Simulation summary

## SnPb₂F₆ in Pnma, no. 62
r2SCAN meta-GGA results
high-frequency dielectric constant ε∞: 3.49

## OsRuSi₂ in P2₁, no. 4
r2SCAN meta-GGA results
high-frequency dielectric constant ε∞: 26.35
lowest zone-center optical phonon frequency: 136 cm⁻¹
highest zone-centre vibrational frequency including the LO shift: 493 cm⁻¹

## thallium tetrachloroaurate in P1̄, no. 2
r2SCAN meta-GGA results
high-frequency dielectric constant ε∞: 4.45

## UV2O8 in C2/m
r2SCAN meta-GGA results
high-frequency dielectric constant ε∞: 6.42

## Cs₂Te₃ in Cmc2₁, no. 36
r2SCAN meta-GGA results
high-frequency dielectric constant ε∞: 7.48

## InBiSe₃ in R3m, no. 160
r2SCAN meta-GGA results
high-frequency dielectric constant ε∞: 10.92
minimum optical vibrational frequency: 34 cm⁻¹
highest zone-centre vibrational frequency including the LO shift: 197 cm⁻¹
greatest of the three principal refractive indices: 3.53
average transverse effective charge of indium: 3.87 e

## rubidium hexatitanate in C2/m, no. 12
HSE06 hybrid DFT results
high-frequency dielectric constant ε∞: 4.38
lowest zone-center optical phonon frequency: 70 cm⁻¹
highest zone-centre vibrational frequency including the LO shift: 961 cm⁻¹

## Na3RhF6 in Fm-3m
r2SCAN meta-GGA results
high-frequency dielectric constant ε∞: 2.13

## MoLuN₃ in Pna2₁, no. 33
r2SCAN meta-GGA results
high-frequency dielectric constant ε∞: 12.18

## PaLiF₆ in Fm3̄m, no. 225
r2SCAN meta-GGA results
high-frequency dielectric constant ε∞: 1.98
lowest zone-center optical phonon frequency: -39 cm⁻¹
highest zone-centre vibrational frequency including the LO shift: 627 cm⁻¹

## CdLiSb in F4̄3m, no. 216
r2SCAN meta-GGA results
high-frequency dielectric constant ε∞: 12.31

## SrTl₂I₄ in I4/mmm, no. 139
r2SCAN meta-GGA results
high-frequency dielectric constant ε∞: 4.88

## NbO2F in P4/mmm
r2SCAN meta-GGA results
high-frequency dielectric constant ε∞: 4.94

## tetragonal scheelite bismuth orthovanadate
r2SCAN meta-GGA results
high-frequency dielectric constant ε∞: 6.46
minimum optical vibrational frequency: 55 cm⁻¹
highest zone-centre vibrational frequency including the LO shift: 887 cm⁻¹

## bismuth telluride chloride in Pnma, no. 62
r2SCAN meta-GGA results
high-frequency dielectric constant ε∞: 10.19

## gamma-sodium fluoroberyllate in Pnma, no. 62
r2SCAN meta-GGA results
high-frequency dielectric constant ε∞: 1.75

## anti-Ruddlesden-Popper Ca₄Sb₂O
r2SCAN meta-GGA results
high-frequency dielectric constant ε∞: 7.69
lowest zone-center optical phonon frequency: 73 cm⁻¹
highest zone-centre vibrational frequency including the LO shift: 390 cm⁻¹
mean polar phonon frequency: 90 cm⁻¹

## BiCl₂F in P2₁/m, no. 11
r2SCAN meta-GGA results
high-frequency dielectric constant ε∞: 4.61

## Sr3Ru(CN)4 in P-1
r2SCAN meta-GGA results
high-frequency dielectric constant ε∞: 5.46

## yttrium metaborate in Ibam, no. 72
r2SCAN meta-GGA results
high-frequency dielectric constant ε∞: 3.07

## ordered Na₀.₅Li₀.₅Br in Pmc2₁, no. 26
r2SCAN meta-GGA results
high-frequency dielectric constant ε∞: 2.43
lowest zone-center optical phonon frequency: 30 cm⁻¹
highest zone-centre vibrational frequency including the LO shift: 359 cm⁻¹
mean polar phonon frequency: 168 cm⁻¹

## Fe2P-type barium dichloride
r2SCAN meta-GGA results
high-frequency dielectric constant ε∞: 3.08
lowest zone-center optical phonon frequency: 42 cm⁻¹
highest zone-centre vibrational frequency including the LO shift: 224 cm⁻¹
mean polar phonon frequency: 79 cm⁻¹

## scheelite-type erbium vanadate
r2SCAN meta-GGA results
high-frequency dielectric constant ε∞: 4.67
minimum optical vibrational frequency: 117 cm⁻¹
highest zone-centre vibrational frequency including the LO shift: 920 cm⁻¹
greatest of the three principal refractive indices: 2.20
maximum principal value of the vanadium Born effective charge tensor: 4.63 e

## LiBr3·H2O in Cm
r2SCAN meta-GGA results
high-frequency dielectric constant ε∞: 3.24